Simulation summary

Calculations on Au3 Mn2 [I4/mmm] (+1% isotropic strain within the (001) plane) with GGA-PBEsol (remark: doubtful) yield an E_MAE (easy axis > 0) of 0.034 meV per atom and a magnetocrystalline anisotropy energy density (positive for an easy axis) of 0.335 MJ/m³. With MN12-SX, we obtain for Al2 S4 Te1 [C2/m] (constrained to the In2TeS4 lattice) a calculated band gap of 2.26 eV.